rock-salt ZrN [Fm-3m] (+2.25% shear strain between [001] and [110]) was studied in MACE-MPA-0 (machine-learned potential) (remark: without LO-TO splitting), where its ω_max(Γ) equals 414 cm⁻¹.
ordered CdS0.6Te0.4 [I-4m2, #119] (-2.25% axial strain in the [001] direction) was studied in PBEsol, where its strain energy E_s equals 0.986 meV/atom and its longitudinal stress in uniaxial tension (+) or compression (−) equals -0.484 GPa.
Within r2SCAN+D3(BJ), H4PtSr2 [I4/mmm, #139] (remark: without LO-TO splitting) is found to have an ω_max(Γ) of 2067 cm⁻¹.
In2O6Zn3 [R3m, #160] (biaxially strained by +3% in the (0001) plane, cell otherwise fixed) was studied in r2SCAN0, where its theoretical lowest direct band-gap energy E_dir equals 3.198 eV, its strain energy E_s equals 27.02 meV/atom and its avg. in-plane stress (+ = tension) equals 10.72 GPa. Experiment gives unstrained In2O6Zn3 (lamellar, wurtzite-type ZnO slabs interspersed with InO3 lamella, R-3m) a band gap of 2.6 eV.
Within HSEsol, O12Ti6W [R-3, #148] is found to have a largest on-site spin moment of 0.685 μ_B.
C2Hf3N2Ta [P4/mmm, #123] was studied in r2SCAN, where its 300 K lattice-scattering resistivity in the basal plane equals 27.13 micro-ohm cm, its c-axis electron-phonon resistivity at 300 K equals 28.41 micro-ohm cm, its dimensionless electron–phonon coupling λ_el-ph equals 0.950 and its mean free path of electrons at 300 K equals 4.054 nm.
CdSe [R3m, #160] was studied in r2SCAN0, where its theoretical bandgap equals 2.5 eV. Measurements on CdSe (hexagonal, P63mc) find a band gap of 1.74 eV.
Within HSE06, SnSeTe [P-3m1] is found to have a mean density of states in a window of roughly ±0.2 eV centred on E_F of 0.381 states/eV per atom.
Within MACE-MPA-0 (machine-learned potential), CoCuZnZr [F-43m, #216] is found to have a compression modulus of 134 GPa.
ordered PbS0.2Se0.8 [I4/mmm, #139] was studied in BEEF-vdW, where its cell volume per atom equals 30 Å³ per atom.
Within PBEsol, ordered RbAu3Se1.5S0.5 [Cm, #8] is found to have a cell volume per atom of 28 Å³ per atom.
CaYPd4Zn2 [P-6m2] was studied in r2SCAN, where its volumetric mass density equals 7.596 g/cm3, its ⟨d_NN⟩ equals 2.695 Å, its a-axis length equals 4.365 Å, its c lattice constant equals 9.083 Å and its average nearest-neighbor distance at the 6-coordinate Zn site equals 2.614 Å.
ZnGaNO [Pmc21] was studied in vdW-DF3-opt1, where its theoretical bandgap equals 1.2 eV.
Within r2SCAN+D4, Si2CN4 [Aea2] (+1% biaxial strain in the (001) plane) is found to have a lowest optical phonon frequency at Γ (imaginary shown as negative) of 114.3 cm⁻¹, an average high-frequency dielectric constant of 3.354 and a polarization-averaged long-wavelength refractive index of 1.831.
ordered CdCl1.5Br0.5 [Pmm2, #25] was studied in MGGAC, where its theoretical lowest direct band-gap energy E_dir equals 3.896 eV.
Within MN12-SX, O4Ru [I-42m, #121] (under 6 GPa pressure) is found to have a theoretical bandgap of 3.5 eV.
CsZnP [P63/mmc] was studied in PBEsol, where its formation energy from the elements equals -0.4 eV/atom.
BiCd2InO6 [R3, #146] was studied in PBEsol, where its modulus of rigidity (Hill average) equals 53.48 GPa, its Young's modulus E in the Hill approximation equals 142.3 GPa, its c11 equals 244.0 GPa, its c12 equals 131.8 GPa, its c13 equals 96.52 GPa and its c33 equals 163.7 GPa.
C3TaV2 [P4/nmm, #129] (with the lattice vectors of TaNb2C3) was studied in HSE06, where its mean density of states in a window of roughly ±0.4 eV centred on E_F equals 0.462 states/eV per atom.
ScTaN2O [Pmc21] was studied in MACE-MPA-0 (machine-learned potential), where its compression modulus equals 149 GPa.
Within r2SCAN, ordered AlAs0.2Sb0.8 [Imm2, #44] is found to have a formation energy from the elements of -0.3 eV/atom.
wurtzite ZnS [P63mc] (-2.4% uniaxial strain along [11-20]) was studied in WC, where its theoretical bandgap equals 2.0 eV. Experimentally, unstrained ZnS (2H, P63mc) has a band gap of 3.91 eV (2 K, gap at Gamma).
Within optPBE-vdW, S5TeZn6 [Cm, #8] is found to have an electron effective mass of 0.15 m_0.
HgZn2Te3 [P3m1] (+2.4% shear strain between [1-100] and [11-20]) was studied in PBEsol (remark: without LO-TO splitting), where its ω_max(Γ) equals 185 cm⁻¹.